Calculated properties

* Sc4SbP2 [Cmcm]: DFT-r2SCAN scandium 3d occupation number per atom 1.9, barycentre of the filled part of the Sc 3d band referenced to the Fermi energy -2.26 eV, antimony 5s occupation number per atom 1.6, barycentre of the filled part of the Sb 5s band referenced to the Fermi energy -9.76 eV, antimony 5p occupation number per atom 4.1, barycentre of the filled part of the Sb 5p band referenced to the Fermi energy -2.95 eV